{"compound": "Y2AuIn", "space_group": "Fm-3m", "method": "DFT (r2SCAN)", "mean net atomic charge of Y from Bader analysis [e]": 1.63, "mean net atomic charge of Au from Bader analysis [e]": -1.79, "mean net atomic charge of In from Bader analysis [e]": -1.48}
{"compound": "MnTi2NbO8", "space_group": "Cmmm", "method": "r2SCAN+U", "Néel point [K]": 20, "magnetic transition temperature (MFA) [K]": 52, "ΘCW [K]": -53, "spin-wave bandwidth [meV]": 6.8, "maximum spin wave speed c_max [km s⁻¹]": 5.8}